Computed values

[r2SCAN+rVV10] bromine trifluoride in No. 36: density = 3.81 g/cm³, energy above competing phases = -27 meV/atom, cohesive energy = 1.99 eV/atom
[r2SCAN+rVV10] NaBa₂Ta₃O₁₀ in No. 119: net magnetic moment = 0.0 μB/atom
[r2SCAN meta-GGA] La₂Cm₄O₉ in No. 157: density = 10.09 g/cm³, energy above competing phases = 7 meV/atom, cohesive energy = 6.79 eV/atom
[DFT (PBE)] lutetium oxyselenide in No. 164: volume = 17 Å³/atom
[HSE06 hybrid DFT] Y₂Mg₆S₉ in No. 162: net magnetic moment = 0.0 μB/atom
[DFT (PBE)] Fe₂TiSb in No. 225: volume = 14 Å³/atom
[r2SCAN+U] LiMnMo₂ReO₁₁ in No. 143: net magnetic moment = 0.0 μB/atom
[r2SCAN meta-GGA] CsGaTe₂ in No. 119: density = 5.15 g/cm³, energy above competing phases = 94 meV/atom, cohesive energy = 2.83 eV/atom
[r2SCAN meta-GGA] GdYb₄O₄ in No. 87: formation energy = -2.7 eV/atom
[r2SCAN meta-GGA] Ti2Rh6B in P4/mmm: formation energy = -0.7 eV/atom
[r2SCAN+rVV10] CsMnH₃ in No. 194: largest atomic moment = 3.69 μB, magnetisation = 0.00 T, lead of parallel spins over the best other order = -134 meV per magnetic atom
[r2SCAN+U] AcCoO3 in Imma: formation energy = -2.5 eV/atom
[r2SCAN0] YAlF6 in R-3: theoretical band gap = 11.1 eV
[DFT (PBEsol)] CoNi₁₄In₇ in No. 38: formation energy = -0.1 eV/atom
[DFT (PBE)] NaGaTe2 in I-42d: volume = 35 Å³/atom
[r2SCAN+U] olivine-type lithium cobalt arsenate: formation energy = -1.7 eV/atom
[PBEsol+DMFT at 600 K] orthorhombic LuFeO₃: magnetic ions' share of the states at the poorer edge of that gap = 36 %
[r2SCAN+rVV10] Ta₂RhIrSn₂ in No. 122: net magnetic moment = 0.0 μB/atom
[DFT (PBE)] PdPtSi in I-4m2: density = 11.62 g/cm³, cohesive energy = 5.29 eV/atom, states at Fermi level = 0.33 per eV per atom
[an optimally tuned hybrid (PBE-based, with a spin-orbit correction)] Cs₃TaS₄ in No. 62: theoretical excess of the least direct gap over the band gap, by the optimally tuned hybrid = 0.00 eV
[r2SCAN meta-GGA] LiTi₂N₃ in No. 12: density = 4.29 g/cm³, energy above competing phases = 19 meV/atom, cohesive energy = 5.81 eV/atom, states at Fermi level = 0.01 per eV per atom
[r2SCAN+U+rVV10] VF3 in R-3c: net magnetic moment = 0.5 μB/atom
[DFT (PBE)] LaIr2Si2 in P4/nmm: net magnetic moment = 0.0 μB/atom
[r2SCAN+U fit to orders] rhodochrosite (MnCO3) in R-3c: magnon bandwidth by the fit to orders = 4 meV, Curie-Weiss temperature by the fit to orders = -49 K, magnon speed by the fit to orders = 1.7 km/s, mean-field Néel temperature by the fit to orders = 37 K; vs measured: Curie-Weiss temperature = -64.5 K